First-principles data

1. Cu_In near the a-HfO2/a-In2O3 interface, 3.2 Å deep in a-In2O3, measured from interface 1: HISS (remark: one site in one model; a metastable level in HSE06; includes a wider rearrangement of the stack) Et − Ev (0/-1), a-In2O3 1.53 eV